First-principles data

Within PBEsol, BiSbIn2O6 (space group Pmn21) (remark: doubtful) is found to have a hole mass (harmonic mean over directions) of 3.080 m_e.
MgCdB4C4 (space group P2/m) was studied in r2SCAN, where its hole mass (harmonic mean over directions) equals 0.931 m_e.
Within r2SCAN, Al2Ge2O7 (space group C2/m, No. 12) (remark: doubtful) is found to have a hole mass (harmonic mean over directions) of 1.768 m_e.
Within r2SCAN+D3(BJ)-ATM, CsLuO2 (space group P63/mmc, No. 194) is found to have a hole mass (harmonic mean over directions) of 1.229 m_e.
MgPb4S5 (space group Immm, No. 71) was studied in r2SCAN, where its hole mass (harmonic mean over directions) equals 0.273 m_e, its shear modulus (Hill average) equals 25.98 GPa, its Young's modulus (Hill average) equals 67.91 GPa, its Poisson's ratio (Hill average) equals 0.307, its longitudinal speed of sound in a polycrystal equals 3.720 km/s and its transverse speed of sound in a polycrystal equals 1.964 km/s.
LiMgN3O6 (space group R3m, No. 160) was studied in r2SCAN (remark: doubtful), where its hole mass (harmonic mean over directions) equals 2.571 m_e.
Within HISS, AgHfPO5 (space group C2/c, No. 15) (remark: doubtful) is found to have a hole mass (harmonic mean over directions) of 6.913 m_e.
Within r2SCAN, Ba2SrIn4O9 (space group R32) (remark: doubtful) is found to have a hole mass (harmonic mean over directions) of 1.889 m_e.
Within PBEsol, CaZrPbO5 (space group P-1) is found to have a hole mass (harmonic mean over directions) of 2.256 m_e, a shear modulus (Hill average) of 45.73 GPa, a Young's modulus (Hill average) of 122.8 GPa, a highest zone-centre vibration of the computed cell of 685.9 cm⁻¹, a Poisson's ratio (Hill average) of 0.342 and a longitudinal speed of sound in a polycrystal of 5.549 km/s.
Within r2SCAN+D3(BJ)-ATM, ordered Cd0.2Zn0.8S0.6Se0.4 (space group R3m, No. 160) is found to have a hole mass (harmonic mean over directions) of 0.412 m_e.
Within HSE06, ordered Cs0.2Rb0.4K0.4H (space group C2/m, No. 12) (remark: doubtful) is found to have a hole mass (harmonic mean over directions) of 0.953 m_e.
Within LDA, ordered Ca0.25Sr0.75S (space group P4/mmm, No. 123) is found to have a hole mass (harmonic mean over directions) of 0.481 m_e, a shear modulus (Hill average) of 38.25 GPa, a Young's modulus (Hill average) of 94.77 GPa, an elastic constant C11 of 108.3 GPa and an elastic constant C12 of 52.65 GPa.
ordered Mg0.25Hg0.25Zn0.25Cd0.25Te (space group Cm, No. 8) was studied in PBEsol, where its hole mass (harmonic mean over directions) equals 0.180 m_e, its shear modulus (Hill average) equals 14.50 GPa, its Young's modulus (Hill average) equals 38.93 GPa, its highest zone-centre vibration of the computed cell equals 256.1 cm⁻¹, its energy of mixing from MgHgZn2Te4 and MgHgCd2Te4 in the Cm structure equals 4.830 meV/atom and its Poisson's ratio (Hill average) equals 0.343.
Sc6YGaO12 (space group R-3) was studied in r2SCAN, where its hole mass (harmonic mean over directions) equals 3.004 m_e, its highest zone-centre vibration of the computed cell equals 652.1 cm⁻¹ and its energy of mixing from Sc3YO6 and Sc3GaO6 in the R-3 structure equals -19.87 meV/atom.
Within LDA, SrCd2C3N6 (space group C2/m, No. 12) is found to have a hole mass (harmonic mean over directions) of 1.103 m_e, a highest zone-centre vibration of the computed cell of 2075 cm⁻¹ and an energy of mixing from CdCN2 and SrCN2 in the R-3m structure of 2.199 meV/atom.
Within PBEsol, YSeF (space group P4/nmm, No. 129) (remark: doubtful) is found to have a hole mass (harmonic mean over directions) of 0.495 m_e.
Within r2SCAN, Mg2AlNbO6 (space group R3) is found to have a hole mass (harmonic mean over directions) of 1.657 m_e, a shear modulus (Hill average) of 106.8 GPa, a Young's modulus (Hill average) of 270.8 GPa, an elastic constant C11 of 357.1 GPa and an elastic constant C12 of 134.9 GPa.
Within PBEsol, ordered Zn1.5Cd0.5OSe (space group C2, No. 5) is found to have a hole mass (harmonic mean over directions) of 1.939 m_e, a shear modulus (Hill average) of 26.28 GPa, a Young's modulus (Hill average) of 71.85 GPa, a highest zone-centre vibration of the computed cell of 452.6 cm⁻¹, a Poisson's ratio (Hill average) of 0.367 and a longitudinal speed of sound in a polycrystal of 4.574 km/s.
Within r2SCAN, K2NaSbO4 (space group I-4, No. 82) (remark: doubtful) is found to have a hole mass (harmonic mean over directions) of 7.725 m_e.
LiAgIn2Se2S2 (space group C2, No. 5) was studied in r2SCAN, where its hole mass (harmonic mean over directions) equals 0.476 m_e, its highest zone-centre vibration of the computed cell equals 348.5 cm⁻¹ and its energy of mixing from LiAgIn2S4 and LiAgIn2Se4 in the I-4 structure equals 2.767 meV/atom.
BiMoN3 (space group Cmcm, No. 63) was studied in r2SCAN, where its hole mass (harmonic mean over directions) equals 0.936 m_e.
SrCaSi (space group F-43m) was studied in PBEsol, where its hole mass (harmonic mean over directions) equals 0.506 m_e, its shear modulus (Hill average) equals 20.15 GPa, its Young's modulus (Hill average) equals 50.61 GPa, its elastic constant C11 equals 75.69 GPa and its elastic constant C12 equals 14.00 GPa.
BaCa2Bi2 (space group P-3m1, No. 164) was studied in PBEsol, where its hole mass (harmonic mean over directions) equals 0.309 m_e, its shear modulus (Hill average) equals 16.25 GPa, its Young's modulus (Hill average) equals 41.11 GPa, its elastic constant C11 equals 50.66 GPa and its elastic constant C12 equals 22.51 GPa.
Within optB88-vdW, ordered CdS0.25Se0.5Te0.25 (space group Cm, No. 8) is found to have a hole mass (harmonic mean over directions) of 0.163 m_e.
Within r2SCAN, ordered Mg0.25Zn0.75GeAs2 (space group P1, No. 1) is found to have a hole mass (harmonic mean over directions) of 0.138 m_e, a highest zone-centre vibration of the computed cell of 316.1 cm⁻¹ and an energy of mixing from ZnGeAs2 and MgGeAs2 in the Pna21 structure of 6.390 meV/atom.
PbGe4SiN8 (space group R3m) was studied in r2SCAN (remark: doubtful), where its hole mass (harmonic mean over directions) equals 0.750 m_e.
Within PBEsol, ordered Na0.5Rb0.5BiTe2 (space group C2, No. 5) is found to have a hole mass (harmonic mean over directions) of 1.802 m_e.
Within PBEsol, Na3Ba2CaP2As (space group Amm2, No. 38) is found to have a hole mass (harmonic mean over directions) of 0.334 m_e, a shear modulus (Hill average) of 25.74 GPa, a Young's modulus (Hill average) of 62.86 GPa, a Poisson's ratio (Hill average) of 0.221 and a longitudinal speed of sound in a polycrystal of 4.428 km/s.
LiCdPTe4 (space group I-4) was studied in optB88-vdW, where its hole mass (harmonic mean over directions) equals 0.526 m_e, its shear modulus (Hill average) equals 8.67 GPa, its Young's modulus (Hill average) equals 22.87 GPa, its elastic constant C11 equals 33.25 GPa and its elastic constant C12 equals 12.67 GPa.
CaS3 (space group Aea2, No. 41) was studied in BEEF-vdW, where its hole mass (harmonic mean over directions) equals 0.815 m_e and its highest zone-centre vibration of the computed cell equals 468.9 cm⁻¹.
PtMnS4 (space group P2/m, No. 10) was studied in HSE06 (remark: not the ground state; doubtful: the gap is so narrow that the bands may be inverted), where its hole mass (harmonic mean over directions) equals 1.011 m_e.
Na3Mg2BiO6 (space group C2/m, No. 12) was studied in r2SCAN (remark: doubtful), where its hole mass (harmonic mean over directions) equals 2.994 m_e.